DFT results

| Formula | Case | Functional | Remark | Orientationally averaged static electronic polarizability [Å^3] |
|---|---|---|---|---|
| gaseous SiS | name: silicon monosulfide | ωB97M-V without VV10//ωB97X-D3(BJ) | not checked against measurements | 7.35 |
| gaseous InH3(PH3) | name: trihydrido(phosphine)indium | ωB97M-V without VV10//ωB97X-D3(BJ) | not checked against measurements | 10.9 |